r2SCAN+rVV10 run on Sb_Mo in free-standing monolayer 2H-MoSe2 (remark: such values missed their lab check) finished: trap level Et − Ev (-/2-) = 2.11 eV, trap depth Ec − Et (-/2-) = -0.54 eV, CTL (-1/-2) w.r.t. vacuum = -3.47 eV
dielectric-dependent range-separated hybrid r2SCAN run on B atom at an interstitial site inside a suspended 2H-MoS2 monolayer (remark: the same atoms are lower as another defect; such values missed their lab check) finished: trap level Et − Ev (+/0) = 1.46 eV, trap depth Ec − Et (+/0) = 1.29 eV, CTL (+1/0) w.r.t. vacuum = -5.20 eV, trap level Et − Ev (0/-) = 2.19 eV, trap depth Ec − Et (0/-) = 0.56 eV, CTL (0/-1) w.r.t. vacuum = -4.47 eV
HSE06 run on IGZO (InGaZnO4) (P2/m, monoclinic), Zn_Ga-Zn_Ga associate, ordered cation arrangement, most stable geometry at each charge q (remark: not checked against measurements) finished: trap level Et − Ev (+/0) = 0.05 eV, rate of change with pressure of ET − EV for the (+1/0) level = -19 meV/GPa, pressure coefficient of EC − ε(+1/0) = 42 meV/GPa
rev-vdW-DF2 run on CO-for-Te substitution in a suspended 2H-MoTe2 monolayer (remark: such values missed their lab check) finished: trap level Et − Ev (+/0) = -0.17 eV, trap depth Ec − Et (+/0) = 1.28 eV, CTL (+1/0) w.r.t. vacuum = -5.25 eV, trap level Et − Ev (0/-) = 0.92 eV, trap depth Ec − Et (0/-) = 0.19 eV, CTL (0/-1) w.r.t. vacuum = -4.16 eV
DD-r2SCAN run on monoclinic zirconium dioxide, Li_Zr defect, lowest-energy configuration for each charge state (remark: not checked against measurements) finished: trap level Et − Ev (-/3-) = 2.03 eV, rate of change with pressure of ET − EV for the (-1/-3) level = 11 meV/GPa, pressure coefficient of EC − ε(-1/-3) = -9 meV/GPa
r2SCAN run on β-Si3N4 (P63/m), Si on N's site, on the N site with 3 Si neighbours at a mean 1.73 Å, net spin 1 μB at charge 0 and 0 μB at charge -1, in a metastable form at charge -1 (remark: one charge is never the lowest (negative U); this method missed its lab check) finished: trap level Et − Ev (0/-) = 3.59 eV, trap depth Ec − Et (0/-) = 1.40 eV
HSE06 run on α-aluminum oxide, Hf_Al defect, total spin moment of 0 μB in the +1 charge state and 1 μB in the 0 charge state finished: trap level Et − Ev (+/0) = 6.78 eV, trap depth Ec − Et (+/0) = 1.34 eV
HSE06 run on B-niobium(V) oxide, Ru_i defect (remark: a lower state may be missing; less sure for a partly filled d or f shell; the host's gap is unsure; this method missed its lab check) finished: trap level Et − Ev (2+/+) = 3.78 eV, trap depth Ec − Et (2+/+) = 0.39 eV
DD-RSH-CAM run on B20 ruthenium monosilicide, Sn_Si defect (remark: an unsure finite-size correction; spin-orbit coupling matters here, and is left out; may be too deep; a less sure level; this method missed its lab check) finished: trap level Et − Ev (0/-) = 0.31 eV, trap depth Ec − Et (0/-) = 0.16 eV
HSE06 run on HfZrO4 (Cmmm), C on Zr's site (remark: the host's gap may be too narrow) finished: trap level Et − Ev (0/2-) = 4.60 eV, trap depth Ec − Et (0/2-) = 0.72 eV
r2SCAN with HSE06 band edges + a hydrogenic model with r2SCAN's band mass run on tetragonal BTO (P4mm, tetragonal), Zr_Ba defect (remark: the perfect host is probably unstable at 0 K; less sure for a partly filled d or f shell; the host's gap is unsure) finished: trap level Et − Ev (2+/+) = 3.30 eV, trap depth Ec − Et (2+/+) = 0.00 eV, trap level Et − Ev (+/0) = 3.31 eV, trap depth Ec − Et (+/0) = 0.00 eV
PBEsol on r2SCAN geometries run on Ga_i in amorphous AlN, lowest-energy site per supercell, averaged over supercells (remark: not checked against measurements; a learned potential made the glass) finished: trap level Et − Ev (3+/+) = 0.70 eV
HSE06 run on monoclinic HfO2 (P21/c), Tc on Hf's site, in its lowest form at each charge (remark: not checked against measurements) finished: trap level Et − Ev (+/0) = 1.91 eV, rate of change with pressure of ET − EV for the (+1/0) level = 28 meV/GPa, pressure coefficient of EC − ε(+1/0) = -28 meV/GPa
r2SCAN run on N-doped amorphous In-Ga-O (one N_O, In:Ga = 1:2), on a threefold-coordinated O site with Ga neighbors at 1.86, 1.87 and 2.06 Å in the pristine host (remark: a learned potential made the glass; not checked against measurements, and a related check on crystals missed; one site in one model) finished: trap level Et − Ev (+/-) = 0.85 eV
r2SCAN+rVV10 with HSE06 band edges run on h-boron nitride (P6_3/mmc, hexagonal), Ta_B defect (remark: spin-orbit coupling matters here, and is left out; less sure for a partly filled d or f shell; the host's gap may be too narrow) finished: trap level Et − Ev (+/0) = 3.07 eV, trap depth Ec − Et (+/0) = 2.44 eV, trap level Et − Ev (0/-) = 4.45 eV, trap depth Ec − Et (0/-) = 1.07 eV
HISS run on alpha-quartz silica (P3_221, trigonal), F_O defect, total spin moment of 0 μB in the +1 charge state and 1 μB in the 0 charge state (remark: one charge is never the lowest (negative U); this method missed its lab check) finished: trap level Et − Ev (+/0) = 6.28 eV, trap depth Ec − Et (+/0) = 2.69 eV
DD-RSH-CAM run on C-type scandia, Cr_i defect (remark: a lower state may be missing; less sure for a partly filled d or f shell; the carriers may be the host's own; a charge may not be stable; the host's gap may be too wide; this method missed its lab check) finished: trap level Et − Ev (4+/3+) = 0.43 eV, trap depth Ec − Et (4+/3+) = 6.84 eV
rev-vdW-DF2 run on substitutional Cl at the Zr site in a freestanding β-ZrNCl monolayer (remark: the same atoms are lower as another defect; such values missed their lab check) finished: trap level Et − Ev (+/0) = 0.31 eV, trap depth Ec − Et (+/0) = 1.60 eV, CTL (+1/0) w.r.t. vacuum = -6.56 eV, trap level Et − Ev (0/-) = 0.55 eV, trap depth Ec − Et (0/-) = 1.36 eV, CTL (0/-1) w.r.t. vacuum = -6.33 eV
DD-RSH-CAM run on ferroelectric lithium niobate (R3c, rhombohedral), As_Nb defect finished: trap level Et − Ev (0/2-) = 4.32 eV, trap depth Ec − Et (0/2-) = 1.98 eV
r2SCAN with HSE06 band edges + a polaron self-interaction correction run on wurtzite zinc oxide, Nb_Zn defect (remark: less sure for a partly filled d or f shell; an unsure finite-size correction; the host's gap may be too narrow) finished: trap level Et − Ev (3+/2+) = 1.89 eV, trap depth Ec − Et (3+/2+) = 0.65 eV
DD-r2SCAN run on beta-gallium(III) oxide, Cl_O-N_O associate, lowest-energy configuration for each charge state (remark: the pair may not be bound; its two charges lie on unlike sites or axes; not checked against measurements) finished: trap level Et − Ev (2+/+) = 1.68 eV, rate of change with pressure of ET − EV for the (+2/+1) level = -16 meV/GPa, pressure coefficient of EC − ε(+2/+1) = 60 meV/GPa
r2SCAN with HSE06 band edges run on rutile magnesium fluoride, Zr_Mg defect (remark: less sure for a partly filled d or f shell; an unsure finite-size correction; the host's gap may be too narrow) finished: trap level Et − Ev (2+/+) = 5.26 eV, trap depth Ec − Et (2+/+) = 4.21 eV
r2SCAN+rVV10 run on Hf atom at an interstitial site inside a suspended 1T-HfS2 monolayer (remark: such values missed their lab check) finished: trap level Et − Ev (2+/+) = 0.98 eV, trap depth Ec − Et (2+/+) = 0.65 eV, CTL (+2/+1) w.r.t. vacuum = -5.73 eV
HSE06 run on normal spinel magnesium aluminate, Ba_Mg defect (remark: a charge may not be stable; the carriers may be the host's own; the host's gap may be too narrow) finished: trap level Et − Ev (2+/+) = 0.77 eV, trap depth Ec − Et (2+/+) = 6.42 eV
DD-r2SCAN run on rutile titanium dioxide (P4_2/mnm, tetragonal), Ag_Ti defect, spin magnetic moments of 1 and 0 μB in charge states 0 and -1, respectively, metastable in charge state 0 (remark: the spin is unsure; depends on the cell's size) finished: trap level Et − Ev (0/-) = 0.88 eV, trap depth Ec − Et (0/-) = 2.60 eV
HSE06 run on wurtzite CdS (P63mc), Ge on S's site (remark: a charge may not be stable) finished: trap level Et − Ev (2+/+) = 1.03 eV, trap depth Ec − Et (2+/+) = 1.20 eV, trap level Et − Ev (+/0) = 1.19 eV, trap depth Ec − Et (+/0) = 1.04 eV
DD-RSH-CAM run on In3AlAs4 (P-43m, cubic), Mo_Al defect, alloy with ordered site occupancies (remark: spin-orbit coupling matters here, and is left out; less sure for a partly filled d or f shell) finished: trap level Et − Ev (+/0) = 0.96 eV, trap depth Ec − Et (+/0) = 0.19 eV
PBEsol on r2SCAN geometries run on an extra Y atom in hydrogenated amorphous silicon nitride (SiN:H) with 20% H, mean over cells' lowest sites (remark: not checked against measurements; the glass is a bond-switching model; the guest binds to a flaw of the glass in some cells) finished: trap level Et − Ev (+/0) = 3.06 eV
rev-vdW-DF2 run on vacancy of Mo in free-standing monolayer MoSSe (Janus 2H) (remark: such values missed their lab check) finished: trap level Et − Ev (+/0) = 0.01 eV, trap depth Ec − Et (+/0) = 1.60 eV, CTL (+1/0) w.r.t. vacuum = -5.85 eV, trap level Et − Ev (0/-) = 1.01 eV, trap depth Ec − Et (0/-) = 0.61 eV, CTL (0/-1) w.r.t. vacuum = -4.86 eV
HSE06 run on cubic calcium fluoride, W_i defect (remark: a lower state may be missing; the guest may have taken a host atom's site; spin-orbit coupling matters here, and is left out; less sure for a partly filled d or f shell; an unsure finite-size correction; the carriers may be the host's own; a charge may not be stable; the host's gap may be too narrow; this method missed its lab check) finished: trap level Et − Ev (5+/4+) = 1.51 eV, trap depth Ec − Et (5+/4+) = 7.93 eV
r2SCAN+rVV10+SOC run on O on S's site in free-standing monolayer SnS (puckered) (remark: the same atoms are lower as another defect; such values missed their lab check) finished: trap level Et − Ev (0/2-) = 2.01 eV, trap depth Ec − Et (0/2-) = -0.22 eV, CTL (0/-2) w.r.t. vacuum = -2.96 eV
HSE06 run on O interstitial in amorphous In-Ga-O (In:Ga = 2:1), O_a–O_b peroxo species when q = 0, r(O_a–In) = 2.14, 2.15 Å, r(O_b–In) = 2.27, 2.28, 2.63 Å (remark: a learned potential made the glass; not checked against measurements, and a related check on crystals missed; one site in one model; includes a lasting rearrangement of the glass) finished: trap level Et − Ev (0/2-) = 1.75 eV